At the r2SCAN+rVV10 level, a surface Hf atom (bonded to 5 O, and to Cl of the adsorbate; 1.7 Å below the adsorbate-free surface's top heavy atom) beside reacted HCl (split into Cl (on Hf) and H (on O)) on bare amorphous HfO2 (coverage 0.84 per nm²) (remark: one small patch, and a learned potential made the glass; other products may be lower) shows a distance from Hf to its nearest bonded O neighbour of 2.05 Å, a distance from Hf to its farthest bonded O neighbor of 2.22 Å and a r(Hf_surf–Cl_ads) of 2.39 Å.
At the r2SCAN molecular dynamics level, one impact of a neutral 50 eV Ar atom on a-SiO2 (free OH areal density 1.4 nm⁻²) (incident at 30° from the normal, on a line that passes 1.65 Å from O 0.6 Å below the top and 1.90 Å from Si 1.2 Å below the top, slab at 0 K, depths below the host's highest atom, negative above it) (remark: one trajectory, not a mean; a learned potential made the glass) shows a distance of the incident particle from the nearest target atom 0.8 fs into the simulation of 3.35 Å, a distance of the incident particle from the nearest target atom 5 fs into the simulation of 2.80 Å, a distance of the incident particle from the nearest target atom 9.2 fs into the simulation of 2.32 Å, a distance of the incident particle from the nearest target atom 13.5 fs into the simulation of 1.97 Å, a distance of the incident particle from the nearest target atom 17.8 fs into the simulation of 1.91 Å and a distance of the incident particle from the nearest target atom 22.3 fs into the simulation of 2.11 Å.